Compound & Space group & Theory & Remark & Result \\
\hline
CuCr2O7 (cupric dichromate) & P2_1 & r2SCAN+U & - & largest local moment 0.67 Bohr magnetons; net magnetization 0.09 T; FM stabilisation energy against the most favourable competing order 2 meV per magnetic atom \\
K2SO4 & C2/m & PBE & - & magnetic moment per atom 0.00 μB per atom \\
InTeI & Pmn2_1 & r2SCAN+rVV10 & - & formation energy per atom -0.53 eV atom⁻¹ \\
Tl2NiMnO6 & Fm-3m & PBE & - & D_calc 9.18 g/cc; signed distance to the hull of all other phases (positive above) 319 meV atom⁻¹; atomization energy per atom 3.87 eV atom⁻¹; Fermi-level density of states 0.29 per eV per atom \\
He2NiFeF6 & P4/mmm & r2SCAN+U & - & formation energy per atom -1.73 eV atom⁻¹ \\
CaMnO2 & R-3m & r2SCAN+U & - & D_calc 4.30 g/cc; signed distance to the hull of all other phases (positive above) 22 meV atom⁻¹ \\
RbAuSeS & Cmmm & r2SCAN+rVV10 & - & calculated energy band gap 1.14 eV \\
Na2SO4 (anhydrous sodium sulfate) & Cmcm & HSE06 & - & calculated energy band gap 6.99 eV \\
CsMnCl3 (caesium manganese chloride) & P6_3/mmc & r2SCAN+rVV10 & - & largest local moment 4.40 Bohr magnetons; net magnetization 0.00 T; FM stabilisation energy against the most favourable competing order -45 meV per magnetic atom \\
Cr5Pt4Ge & P4/m & PBE & - & largest local moment 2.77 Bohr magnetons; net magnetization 0.00 T; modulus of the electron spin polarization P(E_F) 0.0 % \\
Er2O2(SO4) & I-42m & HSE06 & 4f levels left out & calculated energy band gap 7.26 eV \\
Th2MnAl4 & Cmcm & r²SCAN & - & atomic volume 22.3 Å³/atom \\
GeSi3As & P-3m1 & HSE06 & - & calculated direct band gap 0.92 eV \\
ThI3Cl & P2_1/c & HSE06 & - & calculated energy band gap 3.17 eV \\
Cs2KInBr6 & Fm-3m & r2SCAN+rVV10 & - & magnetic moment per atom 0.00 μB per atom \\
Cs2TiF6 (cesium hexafluorotitanate(IV)) & P-3m1 & AFQMC on the volume (against r2SCAN+rVV10) & - & AFQMC volume correction 0.6 % \\
K2Li4Te3 & P4/nmm & r²SCAN & - & formation energy per atom -1.24 eV atom⁻¹ \\
Na2Li3Si2H13 & P321 & r²SCAN & - & magnetic moment per atom 0.00 μB per atom \\
NiVS2 & P2/c & r²SCAN & - & magnetic moment per atom 0.00 μB per atom \\
BaAg4TeSe2 & P4/mmm & r2SCAN+rVV10 & - & formation energy per atom -0.64 eV atom⁻¹ \\
Li7NiN2 & P3m1 & r²SCAN & - & largest local moment 0.67 Bohr magnetons; modulus of the electron spin polarization P(E_F) 88 % \\
Gd2MgSiO6 & P21/c & PBE & - & D_calc 7.09 g/cc; signed distance to the hull of all other phases (positive above) 83 meV atom⁻¹; atomization energy per atom 6.31 eV atom⁻¹ \\
DyMnO3 & Pnma & r2SCAN+U & - & D_calc 7.79 g/cc; signed distance to the hull of all other phases (positive above) -32 meV atom⁻¹ \\
Fe3CoB2 & Cmmm & r²SCAN & - & atomic volume 9.0 Å³/atom \\